HgZnSeTe [R3m] / LDA / elastic stiffness constant C44: 17.02 GPa / Poisson's ratio (Voigt–Reuss–Hill average): 0.348 / longitudinal wave speed c_L in a polycrystal: 3.297 km s⁻¹ / polycrystalline shear wave velocity: 1.591 km s⁻¹ / Debye characteristic temperature from elastic data: 176.0 K